At the r2SCAN+rVV10 level, In2SiTe5 (space group C2221) shows a crystallographic density Dx of 5.36 g/cc, a decomposition energy (negative if stable) of 43 meV/atom and a cohesive energy of 3.10 eV/atom.
According to r2SCAN meta-GGA, Ni3La4Ca2N6 (space group I4/mmm) has a crystallographic density Dx of 5.91 g/cc, a decomposition energy (negative if stable) of 24 meV/atom, a cohesive energy of 5.28 eV/atom and an electronic DOS g(EF) of 0.12 per eV per atom.
At the r2SCAN+rVV10 level, InRhRuSb4 (space group Pm) shows a crystallographic density Dx of 8.48 g/cc, a decomposition energy (negative if stable) of 112 meV/atom, a cohesive energy of 4.02 eV/atom and an electronic DOS g(EF) of 0.38 per eV per atom.
At the r2SCAN meta-GGA level, Pd2CoSr2Si (space group C2/m) shows a crystallographic density Dx of 6.76 g/cc, a decomposition energy (negative if stable) of 246 meV/atom, a cohesive energy of 3.91 eV/atom and an electronic DOS g(EF) of 0.44 per eV per atom.
At the r2SCAN meta-GGA level, CoTl2F6 (space group F-43m) shows a crystallographic density Dx of 6.51 g/cc, a decomposition energy (negative if stable) of 60 meV/atom and a cohesive energy of 3.62 eV/atom.
At the r2SCAN meta-GGA level, CuLa2SiN4 (space group C2/m) shows a crystallographic density Dx of 6.30 g/cc, a decomposition energy (negative if stable) of 196 meV/atom, a cohesive energy of 5.51 eV/atom and an electronic DOS g(EF) of 0.08 per eV per atom.
Experiment gives MgSe (phase not stated) a density of 4.21 g/cm³ and a cohesive energy of 662 kJ/mol, or 3.43 eV per atom (heats of formation). According to r2SCAN+rVV10, NiAs-type MgSe (space group P63/mmc) has a crystallographic density Dx of 4.04 g/cc, a decomposition energy (negative if stable) of 264 meV/atom and a cohesive energy of 3.47 eV/atom.
At the r2SCAN meta-GGA level, PtSc2ZrO6 (space group Cmmm) shows a crystallographic density Dx of 6.53 g/cc, a decomposition energy (negative if stable) of 132 meV/atom and a cohesive energy of 6.68 eV/atom.
At the r2SCAN meta-GGA level, LuEu2S3 (space group P-3m1) shows a crystallographic density Dx of 6.96 g/cc, a decomposition energy (negative if stable) of 6 meV/atom, a cohesive energy of 5.27 eV/atom and an electronic DOS g(EF) of 0.28 per eV per atom.
According to r2SCAN+rVV10, WOI2 (space group R-3) has a crystallographic density Dx of 6.56 g/cc, a decomposition energy (negative if stable) of 124 meV/atom, a cohesive energy of 4.34 eV/atom and an electronic DOS g(EF) of 0.52 per eV per atom.
According to r2SCAN+rVV10, NbTiAg2S4 (space group Pc) has a crystallographic density Dx of 5.35 g/cc, a decomposition energy (negative if stable) of 15 meV/atom, a cohesive energy of 4.82 eV/atom and an electronic DOS g(EF) of 0.14 per eV per atom.
According to r2SCAN+U, Tc3Ti5La8O28 (space group R-3m) has a crystallographic density Dx of 6.04 g/cc and a decomposition energy (negative if stable) of 35 meV/atom.
At the r2SCAN+U level, MoYO3 (space group Pnma) shows a crystallographic density Dx of 6.25 g/cc and a decomposition energy (negative if stable) of -22 meV/atom.
According to r2SCAN meta-GGA, ThMnAl (space group Imma) has a crystallographic density Dx of 8.32 g/cc, a decomposition energy (negative if stable) of -18 meV/atom, a cohesive energy of 4.55 eV/atom and an electronic DOS g(EF) of 0.87 per eV per atom.
At the r2SCAN meta-GGA level, WIn2O3 (space group P-1) shows a crystallographic density Dx of 7.87 g/cc, a cohesive energy of 5.09 eV/atom and an electronic DOS g(EF) of 0.06 per eV per atom.
At the r2SCAN meta-GGA level, Ti3Mo2Mn4Al3C6 (space group Cmcm) shows a crystallographic density Dx of 5.82 g/cc, a decomposition energy (negative if stable) of 28 meV/atom, a cohesive energy of 5.74 eV/atom and an electronic DOS g(EF) of 0.30 per eV per atom.